1. InSbTe (Pnma, #62), temperature: 600, bands: hse06, carriers: electrons, doping: 19: r2SCAN's bands fitted to HSE06's (with spin-orbit coupling) input bandgap (HSE06+SOC) 0.95 eV
2. PbSnTe2 (lead tin telluride) (R-3m, #166): r2SCAN's bands fitted to HSE06's (with spin-orbit coupling) input bandgap (HSE06+SOC) 0.06 eV
3. V2O5 (vanadium oxide) (C2/m, #12): r2SCAN's bands fitted to HSE06's (with spin-orbit coupling) input bandgap (HSE06+SOC) 3.14 eV
4. LiInSb4 (lithium indium antimonide) (Pnma, #62), temperature: 600, bands: hse06, carriers: electrons, doping: 19: r2SCAN's bands fitted to HSE06's (with spin-orbit coupling) input bandgap (HSE06+SOC) 0.60 eV
5. LuCoTe (F-43m), temperature: 300, bands: hse06, carriers: holes, doping: 19: r2SCAN's bands fitted to HSE06's (with spin-orbit coupling) input bandgap (HSE06+SOC) 1.19 eV
6. Zr7I6Br8 (R3, #146), temperature: 900, bands: hse06, carriers: holes, doping: 19: r2SCAN's bands fitted to HSE06's (with spin-orbit coupling) input bandgap (HSE06+SOC) 1.00 eV
7. CaPb4Se5 (I4/m), temperature: 600, bands: hse06, carriers: holes, doping: 19: r2SCAN's bands fitted to HSE06's (with spin-orbit coupling) input bandgap (HSE06+SOC) 0.91 eV
8. Mg3V2O8 (magnesium vanadium oxide) (R-3m, #166): r2SCAN's bands fitted to HSE06's (with spin-orbit coupling) input bandgap (HSE06+SOC) 4.97 eV
9. AgCuAl2Te4 (silver copper aluminum telluride) (I-42m, #121), temperature: 600, bands: hse06, carriers: electrons, doping: 19: r2SCAN's bands fitted to HSE06's (with spin-orbit coupling) input bandgap (HSE06+SOC) 1.30 eV
10. B2O3 (Cmcm): r2SCAN's bands fitted to HSE06's (with spin-orbit coupling) input bandgap (HSE06+SOC) 7.33 eV
11. BiInSnGeTe6 (P-3), temperature: 900, bands: hse06, carriers: electrons, doping: 19: r2SCAN's bands fitted to HSE06's (with spin-orbit coupling) input bandgap (HSE06+SOC) 0.85 eV